Computed values

| formula | space group | case | method | remark | result |
|---|---|---|---|---|---|
| In3GaNAs3 | R3m | at 2 GPa | r2SCAN | - | near-Fermi-level density of states (DOS, window half-width ≈ 0.2 eV) 0.112 states/eV per atom |
| FeNiMn2O6 | No. 146 | - | HSE06 | not the ground state | largest local magnetic moment (spin contribution) 3.706 μ_B |
| Ag2CdGeSe3Te | No. 8 | uniaxial [100] strain of +1%, laterally clamped | r2SCAN | - | ΔE vs. the undeformed cell 0.596 meV per atom; axial stress under uniaxial loading (tensile positive) 0.745 GPa |
| AuSi4Sb2 | No. 12 | +2% biaxial strain parallel to (001), zero out-of-plane strain | LDA | - | near-Fermi-level density of states (DOS, window half-width ≈ 0.2 eV) 0.388 states/eV per atom; ΔE vs. the undeformed cell 9.700 meV per atom; half-trace of the in-plane stress tensor (compression negative) 3.509 GPa |